DFT results

DFT (r2SCAN) predicts that AlLaSi2 (No. 156) has a formation energy of -0.47 eV/atom.

DFT (r2SCAN) gives SnTlPm2Li3 (No. 160) a density of 6.64 g/cm³, an energy above competing phases of 72 meV/atom and a states at Fermi level of 0.21 per eV per atom.

r2SCAN+rVV10 predicts that Nb2Te3 (P63/mmc) has a formation energy of -0.44 eV/atom.

DFT (r2SCAN) predicts that IrPt2O6 (No. 164) has a density of 10.38 g/cm³, an energy above competing phases of 138 meV/atom, a cohesive energy of 4.54 eV/atom and a states at Fermi level of 0.26 per eV per atom.

DFT (r2SCAN) predicts that HfZn3 (I4/mmm) has a shear modulus of 43 GPa and a Young's modulus of 115 GPa.

G0W0@r2SCAN, with r2SCAN's spin-orbit correction predicts that Bi2YCs3Se6 (No. 12) (light: 520, lifetime: 1, gap: G0W0, bands: semilocal) has a calculated band gap in the cell of 2.17 eV.

DFT (r2SCAN) gives defect chalcopyrite HgGa2S4 (I-4) a density of 4.87 g/cm³, an energy above competing phases of -27 meV/atom and a cohesive energy of 3.22 eV/atom. Experimentally, it has a density of 5.002 g/cm³ (chalcopyrite type, X-ray density).

r2SCAN+rVV10 predicts that Pt3SrSe4 (No. 223) has a bulk modulus of 108 GPa.

DFT (r2SCAN) gives Mo2NiN3 (No. 194) a formation energy of -0.37 eV/atom.

r2SCAN+rVV10 predicts that Si2O3S (No. 63) has a net magnetic moment of 0.00 μB/atom.

DFT (r2SCAN) gives GaNi2Ta3 (No. 12) (remark: the magnetic order is undecided) a largest atomic moment of 0.41 μB, a magnetisation of 0.00 T, a size of the spin polarisation at Fermi level of 0.00 % and a lead of parallel spins over the best other order of 0.0 meV per magnetic atom.

r2SCAN+rVV10 predicts that MgCoS2 (R3m) has a calculated band gap of 1.30 eV.

harmonic phonons (r2SCAN, with PBEsol+U's Born charges) gives Ca4AgO5 (C2/m) a lowest optical phonon at Γ (negative if imaginary) by r2SCAN of 81 cm⁻¹, a highest phonon at Γ without the LO shift by r2SCAN of 539 cm⁻¹, a lowest phonon among the waves that double the cell (negative if imaginary) by r2SCAN of 37 cm⁻¹, a most imaginary phonon (negative, or 0 if there is none) by r2SCAN of 0 cm⁻¹, a top of the phonon spectrum by r2SCAN of 558 cm⁻¹ and a mean phonon frequency by r2SCAN of 284 cm⁻¹.

DFT (PBEsol) gives Ni6Co2VSi2 (No. 71) (remark: the magnetic order is undecided) a net magnetic moment of 0.00 μB/atom.

DFT (r2SCAN) predicts that Sc3N (No. 148) has a largest atomic moment of 0.25 μB, a magnetisation of 0.00 T, a size of the spin polarisation at Fermi level of 0.00 % and a lead of parallel spins over the best other order of -13 meV per magnetic atom.

r2SCAN+rVV10 gives Fe2KS3 (No. 63) a largest atomic moment of 3.04 μB, a magnetisation of 0.00 T and a lead of parallel spins over the best other order of -540 meV per magnetic atom.